With rev-vdW-DF2, we obtain for rhombohedral C2SiTi (space group R3m) (+1% biaxial strain in the (0001) plane) a theoretical band gap of 1.0 eV. With DFT (r2SCAN), we obtain for SrB2SiO6 (space group R-3) (remark: without LO-TO splitting) a top zone-centre optical mode of 1266 cm^-1. Calculations on tetragonal intermetallic Y3AgZn2 (space group P4/mmm) with MACE-MPA-0 (machine-learned potential) yield a V/N of 23 Å³ per atom. Calculations on Sn2PAs (space group R3m) with PET-MAD-S 1.6+D3(BJ) (machine-learned potential) yield a formation energy from the elements of 0.0 eV/atom.